Calculated properties

1. CoCl₂(10-14), reaction Co(acac)* + Cl* + Hacac(g) → Co(acac)2* + HCl(g) at a top Co atom (originally bonded to 5 Cl), periodic surface cell, 1.49 nm² in area: RPBE//r2SCAN+rVV10 (remark: not checked against measurements; its electronic state is in doubt) reaction energy of the ligand's uptake 1.17 eV
2. SnF₄(001), reaction Sn(CH3)3* + F* + CH4(g) → Sn(CH3)4* + HF(g) at a top Sn atom (originally bonded to 6 F), periodic surface cell, 1.65 nm² in area: rev-vdW-DF2//r2SCAN+rVV10 (remark: not checked against measurements; a state is an ion pair, not a neutral adsorbed molecule; a state may be metastable) reaction energy of the ligand's uptake 1.21 eV
3. bare bixbyite In2O3(111), reaction In(HCOO)2* + HCOOH(g) → In(HCOO)3* + H* (on O) at a top In atom (originally bonded to 5 O), 1.78 nm² cell: ωB97M-V//r2SCAN+rVV10 (remark: not checked against measurements; a state may be metastable; the last uptake includes an O atom's return to its site) reaction energy of the ligand's uptake -1.00 eV
4. InF₃(01-12), reaction In* + F* + HCOOH(g) → In(HCOO)* + HF(g) at a top In atom (originally bonded to 6 F), periodic surface cell, 1.17 nm² in area: rev-vdW-DF2//r2SCAN+rVV10 (remark: not checked against measurements) reaction energy of the ligand's uptake -0.59 eV
5. bare α-Al2O3(0001), reaction Al(acnac)* + Hacnac(g) → Al(acnac)2* + H* (on O) (acnac = 4-iminopent-2-en-2-olate) at a top Al atom (originally bonded to 3 O), 1.37 nm² cell: HSE06-D3(BJ)//r2SCAN+rVV10 (remark: not checked against measurements; a state may be metastable; crowded by its periodic images) reaction energy of the ligand's uptake -2.64 eV
6. ZnF₂(110), reaction ZnCl* + F* + SiCl4(g) → ZnCl2* + SiFCl3(g) at a top Zn atom (originally bonded to 5 F), periodic surface cell, 1.65 nm² in area: HSE06-D3(BJ)//r2SCAN+rVV10 (remark: not checked against measurements; a state may be metastable) reaction energy of the ligand's uptake -0.82 eV
7. (111)-oriented β-PbF₂ surface, reaction Pb* + F* + Al(CH3)3(g) → Pb(CH3)* + AlF(CH3)2(g) at a top Pb atom (originally bonded to 7 F), periodic surface cell, 1.35 nm² in area: r2SCAN+rVV10 (remark: not checked against measurements) reaction energy of the ligand's uptake 0.13 eV
8. amorphous form of HfF₄, reaction Hf* + F* + SiCl4(g) → HfCl* + SiFCl3(g) at a top Hf atom (originally bonded to 6 F), periodic surface cell, 1.39 nm² in area: ωB97M-V//r2SCAN+rVV10 (remark: not checked against measurements; one site of one small amorphous model) reaction energy of the ligand's uptake -0.35 eV